DFT results

Crystal, Symmetry, Method, Remark, Calculated smallest valence-to-conduction band gap at the same k-point [eV]
Ga2AlNAs2, "Cm, #8", HSE06, doubtful, 0.334
Al3P2As, "Pmm2, #25", HLE17, -, 2.588